## rhombohedral zinc aluminum hafnium nitride ZnAl₃HfN₅ (space group R3m)
r2SCAN+rVV10 results
net magnetic moment μ: 0.0 μB per atom

## cubic nickel aluminum germanide Ni₂AlGe (space group Fm-3m)
r2SCAN results
atomic volume: 12 A^3/atom

## tetragonal SrCuSeF (space group P4/nmm)
HSE06 results
E_f: -2.2 eV/atom

## tetragonal thallium indium telluride
r2SCAN+rVV10 results
wavenumber of the softest optical phonon: 22 cm⁻¹
highest Γ-point phonon frequency including LO–TO splitting: 189 cm⁻¹
in-phase vibration frequency of Tl and its periodic replicas: 38 cm⁻¹

## Sm3GeC (space group Pm-3m)
r2SCAN results
atomic volume: 24 A^3/atom

## cubic scandium lead carbide Sc₃PbC (space group Pm-3m)
PBEsol results
crystallographic density D_x: 6.43 g/cm^3
N(E_F): 0.50 per eV per atom

## orthorhombic HfTeCl₂ (space group Immm)
PBE results
net magnetic moment μ: 0.0 μB per atom

## trigonal Mg-Pt-Sn compound Mg₂Pt₂Sn (space group P3m1)
r2SCAN results
net magnetic moment μ: 0.0 μB per atom